{"compound": "CdPb4Te5", "space_group": "C2/m, #12", "method": "HSE06", "length of lattice vector a [angstrom]": 15.06, "unit-cell parameter b [angstrom]": 4.543, "unit cell dimension c [angstrom]": 11.12, "density ρ [g/cm³]": 7.901, "mean nearest-neighbour (NN) spacing [angstrom]": 3.159, "angle between the a and c axes of the conventional cell [deg]": 119.2}
{"compound": "PtMo3S7Te", "space_group": "Pm, #6", "method": "r²SCAN+D3(BJ)", "formation energy [eV/atom]": -0.68}
{"compound": "cinnabar (HgS)", "space_group": "P3221, #154", "system": "at 2 gigapascals", "method": "rev-vdW-DF2", "remark": "doubtful: two programs disagree under rev-vdW-DF2", "electron effective mass [m₀]": 0.75, "measured": "HgS (β, F-43m) at ambient pressure: electron mass 0.028 m_e"}
{"compound": "GaZnNi4Hf2", "space_group": "P-3m1, #164", "method": "r²SCAN", "V/N [Å3/atom]": 14.0}
{"compound": "LiY2OsO6", "space_group": "P21/c", "method": "SevenNet-0 (machine-learned potential)", "formation energy [eV/atom]": -2.49}
{"compound": "Bi3Sb2S2", "space_group": "C2/m, #12", "method": "r²SCAN", "⟨d_NN⟩ (S site, 5-fold coordination) [angstrom]": 3.036}
{"compound": "ordered Zr0.2Ti0.8Se2", "space_group": "P-3m1, #164", "method": "rVV10", "elastic stiffness constant C33 [GPa]": 47.30, "elastic stiffness constant C44 [GPa]": 13.09, "Poisson's ratio (Voigt–Reuss–Hill average)": 0.247}
{"compound": "NbTiCr2N4", "space_group": "P2/m, #10", "system": "up-up-down spin configuration", "method": "HSE06", "net spin moment [μ_B/atom]": 0.19}
{"compound": "In2PdNi2", "space_group": "P3m1, #156", "method": "r²SCAN-L", "V/N [Å3/atom]": 16.7}
{"compound": "ordered Mg1.5Cd0.5Hf2Co3", "space_group": "Pm, #6", "method": "PET-OMat-S (machine-learned potential)", "V/N [Å3/atom]": 16.4}
{"compound": "C", "space_group": "Fd-3m", "method": "PET-OMat-S (machine-learned potential)", "Hill-averaged shear modulus G_H [GPa]": 493.2, "modulus of elasticity (Hill average) [GPa]": 1066, "elastic stiffness constant C11 [GPa]": 1000, "elastic stiffness constant C12 [GPa]": 136.3, "elastic stiffness constant C44 [GPa]": 538.9, "Poisson's ratio (Voigt–Reuss–Hill average)": 0.081, "measured": "shear modulus 535 GPa (diamond), Young's modulus 1000 GPa (diamond, type IIa), C11 1076 GPa (diamond, 300 K), C12 125 GPa (cubic, single crystal), C44 578 GPa (diamond, single crystal, 298 K, adiabatic), Poisson's ratio 0.07 (diamond, CVD)"}
{"compound": "C4H6N2S2Si", "space_group": "Pmmn, #59", "method": "HISS", "calculated band gap [eV]": 5.35}
{"compound": "ordered CdS0.25Se0.5Te0.25", "space_group": "P-4m2, #115", "method": "r²SCAN", "formation energy [eV/atom]": -0.70}
{"compound": "Pt3NiSi8", "space_group": "Pm-3m, #221", "system": "-1.2% equibiaxial strain in (110)", "method": "BLYP", "calculated band gap [eV]": 0.00}
{"compound": "CdLaCuAsP", "space_group": "Cm", "method": "PBEsol", "remark": "doubtful", "unit cell dimension c [angstrom]": 7.013, "avg. 1NN shell distance (Cd site) [angstrom]": 2.691}
{"compound": "ordered Ge0.6Sn0.4Se0.4Te0.6", "space_group": "C2/m, #12", "method": "HISS", "calculated band gap [eV]": 0.21}
{"compound": "ordered Hf0.5Zr0.5TiVRu", "space_group": "P-4m2, #115", "method": "PBEsol+DMFT", "remark": "not the ground state", "largest long-lived d-shell local moment in the paramagnetic state [Bohr magnetons]": 1.978, "max. instantaneous d moment [Bohr magnetons]": 2.573}
{"compound": "Fe2AsI", "space_group": "R3m, #160", "method": "SCAN", "mean density of states in a window of roughly ±0.2 eV centred on E_F [states/eV per atom]": 0.454, "average Fermi velocity [10⁵ m/s]": 2.397, "spin polarization near the Fermi level [%]": -36.66, "highest spin magnetic moment among all atomic sites [Bohr magnetons]": 2.843}
{"compound": "Zr4InGaC2", "space_group": "R-3m", "method": "PET-MAD-S 1.6 (machine-learned potential)", "Hill-averaged shear modulus G_H [GPa]": 72.53, "modulus of elasticity (Hill average) [GPa]": 179.7, "elastic stiffness constant C11 [GPa]": 247.9, "elastic stiffness constant C12 [GPa]": 54.03, "elastic stiffness constant C13 [GPa]": 51.34, "elastic stiffness constant C33 [GPa]": 223.6}
{"compound": "ordered PbCd2Se1.5Te1.5", "space_group": "Cm, #8", "method": "B3PW91", "calculated smallest direct gap [eV]": 2.002}
{"compound": "CoBaF6", "space_group": "R-3m, #166", "method": "PBEsol+SOC", "mean density of states in a window of roughly ±0.2 eV centred on E_F [states/eV per atom]": 0.827, "highest spin magnetic moment among all atomic sites [Bohr magnetons]": 0.764, "maximum absolute site-resolved orbital moment m_orb [Bohr magnetons]": 0.233}
{"compound": "TaSn2PtS8", "space_group": "P2/m", "system": "+0.5% biaxial strain in the (001) plane", "method": "r²SCAN+rVV10", "remark": "doubtful: the average over energy may be far from the value at the Fermi level itself, and can even change the other way", "mean density of states in a window of roughly ±0.4 eV centred on E_F [states/eV per atom]": 0.229}
{"compound": "TaAlPb2O6", "space_group": "Fm-3m, #225", "method": "HSE06", "remark": "doubtful: two programs disagree under PBEsol", "RI at 193 nm": 3.112}
{"compound": "CdFe3", "space_group": "Pm-3n, #223", "method": "v2-sregTM", "mean density of states in a window of roughly ±0.2 eV centred on E_F [states/eV per atom]": 0.973, "spin polarization near the Fermi level [%]": -65.59, "highest spin magnetic moment among all atomic sites [Bohr magnetons]": 2.672}